Calculated properties

HSE06 predicts that La-site Al neighboring O-site N in hexagonal La$_{2}$O$_{3}$ (space group P-3m1, no. 164) (remark: the host may rearrange around Al_La–N_O(+7); Al_La–N_O(+7) may not be converged; the host may rearrange around N_O(+7); N_O(+7) may not be converged) has a binding energy (Fermi level at the host's own trapped hole's level, isolated defects minus complex) of 1.25 eV.